Simulation summary

[r2SCAN] substitutional Se on Ge or Si sites at the Si0.5Ge0.5/Ge(001) interface, 1.55×10¹⁴ per cm² (remark: the alloy is an ordered stand-in): energy relative to the main interface site (in place of Ge, in the interior of Ge) = 0.19 eV, energy relative to the main interface site (in place of Ge, in the sixth atomic layer of Ge) = 0.19 eV, energy relative to the main interface site (in place of Ge, in the third atomic layer of Ge) = 0.18 eV, energy relative to the main interface site (in place of Ge, in the second atomic layer of Ge) = 0.15 eV, energy relative to the main interface site (in place of Ge, in the first atomic layer of Ge) = 0.15 eV, energy relative to the main interface site (in place of Si, in the first atomic layer of Si0.5Ge0.5) = 0.14 eV
[r²SCAN+rVV10 with HSE06 band edges] Sr3P4(100)/AlSb(100) heterojunction: valence offset (film less substrate) = -0.46 eV, conduction offset (film less substrate) = -0.51 eV
[r²SCAN+rVV10 with HSE06 band edges] LaInO3(110)/GeSb2Te4(0001) heterojunction: valence offset (film less substrate) = -1.55 eV
[r²SCAN+rVV10] MoSe2(0001)/LaCuOSe(100): work of separation = 0.45 J/m², shortest distance across = 3.24 Å, interface dipole = 0.44 eV